Simulation summary

Formula & Space group & Functional & Average nearest-neighbor distance around Sb (CN = 2) [angstrom] \\
\hline
ordered In0.5Al0.5BSbP & No. 25 & r2SCAN & 2.376 \\